Simulation summary

With DFT (r2SCAN), we obtain for monoclinic CuLu5O18Y6 [Cm] a modulus of rigidity of 66 GPa and a tensile modulus of 172 GPa.

Calculations on Mg on Sc's site in zircon-type ScVO4 [I41/amd] with the study of a defect (r2SCAN, against HSE06's band edges) yield a defect formation enthalpy at mid-gap EF under the growth conditions most favourable to the defect of 1.07 eV.

With hybrid DFT (HSE06), we obtain for tetragonal CuF2ISSr2 [P4/nmm] a calculated Eg of 3.02 eV.

Calculations on Ga33O47 [Pm] with DFT (r2SCAN) yield an area-averaged γ of the equilibrium crystal shape (ECS) of 1.06 J m-2, an area fraction of the dominant facet family in the Wulff shape of 53 %, a particle flatness (Wulff model) of 2.17, an elongation of the crystal's equilibrium form of 1.09, a degree of sphericity of the equilibrium crystal habit of 0.79 and an energy of formation of a 5 nm nanocrystal of -1.909 eV per atom.